DFT results

Formula & Symmetry & Case & Theory & Calculated band gap [eV] & measured \\
\hline
MgGaAlO$_4$ (magnesium gallium aluminum oxide) & Imma, #74 & - & r2SCAN & 4.18 & - \\
BeZnSn$_2$As$_4$ (beryllium zinc tin arsenide) & I$\bar{4}$, #82 & - & G0W0 with spin-orbit coupling & 1.12 & - \\
MgZnF4 & Cmcm & - & HSE06 & 7.20 & - \\
SrCrO$_4$ (strontium chromium oxide) & Ia$\bar{3}$d, #230 & - & HSE06 & 4.12 & SrCrO4 (P21/c): band gap = 2.44 eV \\
PaBO$_4$ & I4$_1$/amd, #141 & - & HSE06 & 4.27 & - \\
RhTaO4 & I41md & start: r²SCAN & GW (G0W0@r2SCAN) & 2.25 & - \\
GeSi15C16 & P3m1 & - & HSE06 & 3.10 & - \\
Pt2Cu3Be12Ge & Imm2 & - & r2SCAN & 0.00 & - \\
BiRuO3(SeO4) & P-3 & - & HSE06 & 2.01 & - \\
SnGeTeS & P6$_3$mc, #186 & - & HSE06 & 0.26 & - \\
TcWTa$_{14}$Ba$_8$O$_{48}$ & C2, #5 & - & r2SCAN & 2.11 & - \\
Be$_4$GeAs$_4$ & P$\bar{4}$3m, #215 & - & r2SCAN & 0.00 & - \\